DFT results

When KLiCd2Bi2 (space group P-3m1) (temperature: 300, doping: 20) is calculated with a relaxation time of 10 fs in r²SCAN with spin-orbit coupling, the peak thermoelectric power factor (PF) for holes at 300 K with a constant relaxation time of 10 fs is 19.7 μW/(cm K²).

We ran a relaxation time of 10 fs in r²SCAN with spin-orbit coupling on tetragonal Hg₂SeS (space group P4̄m2, no. 115) and found that its peak thermoelectric power factor (PF) for holes at 300 K with a constant relaxation time of 10 fs is 11.4 μW/(cm K²).